DFT results

Crystal; Space group; Case; Theory; Distance between the Ga-As neighbours that the load stretches most (at 0% shear strain) [Å]; Distance between the Ga-As neighbours that the load stretches most (at 1.4% shear strain) [Å]; Distance between the Ga-As neighbours that the load stretches most (at 3.5% shear strain) [Å]; Distance between the Ga-As neighbours that the load stretches most (at 7% shear strain) [Å]; Distance between the Ga-As neighbours that the load stretches most (at 10.5% shear strain) [Å]; Distance between the Ga-As neighbours that the load stretches most (at 14% shear strain) [Å]
gallium arsenide; F-43m; sheared along [11-2] on (111) with all other stress components relaxed to a constant 2 GPa hydrostatic tension, stress and strain in excess of their hydrostatic values; r²SCAN; 2.480; 2.480; 2.481; 2.485; 2.492; 2.500